Simulation summary

compound, symmetry, system, theory, remark, surface energy γ [J/m²]
Rb2Sc6S9(0001) slab, "P-31m, No. 162", -, r2SCAN meta-GGA, -, 0.3
ScAg2In, Fm-3m, (110) surface, r2SCAN meta-GGA, -, 1.2
Zn8Ga4TaSb3N16(11-1) slab, "P1, No. 1", -, r2SCAN meta-GGA, may be polar, 1.4
GeSeS, Pc, (010) surface, r²SCAN+D4, -, 0.6
ordered Ge0.875Si0.125(210) slab, "P-43m, No. 215", -, r2SCAN meta-GGA, -, 1.2
Hf4AsN4Te(0001) slab, "P-3m1, No. 164", -, r2SCAN meta-GGA, -, 0.5
Sr3GeO(10-10) slab, "P6_3/mmc, No. 194", -, r2SCAN meta-GGA, -, 0.8
Sr4Cd2As2Se3(0001) slab, "P-3m1, No. 164", -, r²SCAN+rVV10, -, 0.7
Ca2La2CuSb4S12, P1, (001) surface, r2SCAN meta-GGA, -, 0.5
Na7Be8MnSiO4(AsO4)7(101) slab, "I-4, No. 82", -, r2SCAN meta-GGA, -, 0.7
Mn2Co3Ni(131) slab, "Cmmm, No. 65", -, r2SCAN meta-GGA, -, 2.2
SbTe3(111) slab, "Cmcm, No. 63", -, r²SCAN+D4, perhaps lowered by a distortion, 0.1
La2AlN3, C2/c, (101) surface, r2SCAN meta-GGA, -, 1.2
FeGa2(111) slab, "P4/mmm, No. 123", -, r2SCAN meta-GGA, -, 1.5
MgAg6Al2, P-3m1, (0001) surface, r2SCAN meta-GGA, -, 0.9
Bi4GeTe4, P-3m1, (10-11) surface, r²SCAN+D4, -, 0.4
Cs2MgGe(110) slab, "Cmcm, No. 63", -, r2SCAN meta-GGA, -, 0.2
lead(II) zirconate(100) slab, "P2_1/c, No. 14", -, r2SCAN meta-GGA, -, 0.1
BaSc2Te4(111) slab, "P2/m, No. 10", -, r2SCAN meta-GGA, -, 0.3
Tl2WO4, P-1, (2-10) surface, r²SCAN+rVV10, -, 0.3
SrLaAlSiO6(211) slab, "F-43m, No. 216", -, r2SCAN meta-GGA, -, 1.3
BaBeO2(02-21) slab, "R-3c, No. 167", -, r2SCAN meta-GGA, -, 0.7
ordered PtSn0.5Si0.5(10-2) slab, "P2_1/m, No. 11", -, DFT (PBEsol), -, 1.0
CdZn2Sn3N6(118) slab, "I-42d, No. 122", -, r²SCAN+rVV10, may be polar, 2.0